Computed values

- rhombohedral perovskite LaCuO3, under uniaxial strain of -1.2% in the [0001] direction: r²SCAN bulk resistivity at room temperature 27.8 uOhm cm
- cubic Fr2KLaI6 [Fm-3m]: HSE06 calculated direct gap Eg,dir 4.424 eV
- monoclinic BiSbSTe2 [Cm], under uniaxial strain of -1% in the [010] direction: r2SCAN+D3(BJ) maximum distance from Te to its first-shell neighbors 3.178 angstrom, mean strain normal to the load axis 0.346 %
- rhombohedral CdAlSbSe [R3m], (0001)-plane biaxial strain: -3%, cell clamped out of plane: MACE-MPA-0+D3(BJ) (machine-learned potential) (remark: without LO-TO splitting) highest-frequency Γ mode without LO–TO splitting 355 1/cm